## AlB2-type B2Mg in No. 191
LDA results
bulk elastic modulus: 161 GPa
experiment: bulk modulus 151 GPa

## ordered Al0.5In0.5Sc in No. 47
MACE-MPA-0 (machine-learned potential) results
bulk elastic modulus: 67 GPa